hexagonal Mg3Y3Ir2Au in P-62m, #189, (10-10)-oriented surface, 6.4 Å slab by v2-sregTM -> density of states within about 0.2 eV of the Fermi level 0.591 states/eV per atom
elemental selenium, slab model of the (001) surface, approximately 11 Å thick, with S on the outermost Se sites by HSE06+D3(BJ) -> density of states within about 0.2 eV of the Fermi level 0.135 states/eV per atom